Computed values

DFT (PBEsol) predicts that the band of the umbrella of CH3 bonded to In (2 modes per cell) at the reacting site after the step Hf-O-H* + InMe3 → Hf-O-InMe2* + CH4 (earlier: HfCl4 binds at O-H and loses Cl as HCl, then H2O replaces the grafted group's Cl with OH, releasing HCl (three times)) on α-cristobalite SiO₂(101) surface with 4.9 single silanol groups per nm² (cell covering 1.6 square nanometres) (remark: not checked against measurements; noisy force constants; the product may have lower forms; rough, from few k-points) has a total in-plane IR intensity per cell (both components added) of 1.3 km/mol.

r2SCAN+rVV10 predicts that the band of the skeletal bend at C bonded to Ni, O and Ru (mixed with the skeletal bend at Ni bonded to three C and three Ru; skeletal bend at Ru bonded to C, Ni and 9 Ru; the higher in wavenumber of 2 such; 2 modes per cell) at the reacting site after the step Ni(CO)4 → Ni(CO)3* + CO* on Ru(0001) (clean) (cell covering 1.0 square nanometres) (remark: not checked against measurements; the product may have lower forms) has an infrared intensity per cell for polarization perpendicular to the surface of 0.2 km/mol.

r2SCAN+rVV10 predicts that the band of the antisymmetric Zn-O stretch of O bonded to two Zn and Zr (one mode per cell) at the reacting site before the step O-ZrCl3* + H2O → O-ZrCl2(OH)* + HCl (earlier: ZrCl4 binds at O-H and loses Cl as HCl) on InGaZnO₄ (amorphous, surface OH: 6.9 nm⁻²) (cell covering 1.2 square nanometres) (remark: not checked against measurements; one small patch, and a learned potential made the glass; other bonds also changed, which the equation doesn't show; less sure, as it couples to atoms that were held) has an infrared intensity per cell for polarization perpendicular to the surface of 0.2 km/mol.

r2SCAN+rVV10 predicts that the band of the antisymmetric Zn-O stretch of O bonded to Mo and three Zn (the lower in wavenumber of 2 such; one mode per cell) at the reacting site after the step MoO2Cl2 → MoO2Cl* + Cl* on bare wurtzite ZnO(10-10) (1.3 nm² cell) (remark: not checked against measurements; the product may have lower forms; less sure, as it couples to atoms that were held) has an infrared intensity per cell for polarization perpendicular to the surface of 0.2 km/mol.

DFT (PBEsol) gives the band of the Hf-Cl stretch of Cl bonded to Hf (the higher in wavenumber of 2 such; one mode per cell) at the reacting site before the step HfCl3* → HfCl2* + Cl* (earlier: HfCl4 dissociates at its bond to Cl) on clean p(2×2)-reconstructed Si(100) surface with asymmetric dimers (cell covering 1.2 square nanometres) (remark: not checked against measurements) an infrared intensity per cell for polarization perpendicular to the surface of 18 km/mol.

r2SCAN+rVV10 predicts that the band of the antisymmetric Mo-C stretch of C bonded to three Mo and O (mixed with the skeletal bend at C bonded to three Mo and O; one mode per cell) at the reacting site after the step Ru(dmbd)(CO)3 → Ru(dmbd)(CO)2* + CO* (dmbd = 2,3-dimethylbutadiene) on bare Mo(110) (1.1 nm² cell) (remark: not checked against measurements; the product may have lower forms) has an infrared intensity per cell for polarization perpendicular to the surface of 0.2 km/mol.

DFT (PBEsol) predicts that the band of the C-C stretch of CH3 bonded to C (mixed with the rock of CH3 bonded to C; bend of CH bonded to two C and Ru; one mode per cell) at the reacting site after the step N-H* + Ru(EtCp)(dmpd) → N-Ru(EtCp)* + Hdmpd (dmpd = 2,4-dimethylpentadienyl) on (0001)-oriented β-Si₃N₄ with 6.0 NH₂ and 6.0 NH surface species per nm² (cell covering 1.5 square nanometres) (remark: not checked against measurements; the product may have lower forms; rough, from few k-points) has a total in-plane IR intensity per cell (both components added) of 11 km/mol.

DFT (PBEsol) predicts that the band of the O-H stretch of hydrogen-bonded OH bonded to Ga and Hf (one mode per cell) at the reacting site after the step O-H* + GaEt3 → O-GaEt2* + C2H6 on hydroxylated (1̄11) surface of monoclinic HfO₂ with 2.3 terminal OH/nm² and 2.3 bridging OH/nm² (cell covering 1.3 square nanometres) (remark: not checked against measurements; the product may have lower forms) has an infrared intensity per cell for polarization perpendicular to the surface of 0.3 km/mol.

rev-vdW-DF2 gives the band of the rock of CH3 bonded to N (mixed with the antisymmetric N-C stretch of CH3 bonded to N; the 3rd highest in wavenumber of 4 such; 5 modes per cell) at the reacting site after the step Hf(NMe2)4 → Hf(NMe2)3* + NMe2* on Ir(111) (clean) (cell covering 1.0 square nanometres) (remark: not checked against measurements; the product may have lower forms) an infrared intensity per cell for polarization perpendicular to the surface of 0.2 km/mol.